(0001)-oriented 4H-SiC with all top-layer Si atoms capped 1:1 by H, surface C atom (bonded to 4 Si; 0.6 Å below the surface's top heavy atom; one of 12 alike) / r2SCAN+rVV10 / smallest bonded C–Si distance 1.88 angstrom / longest C–Si bond 1.89 angstrom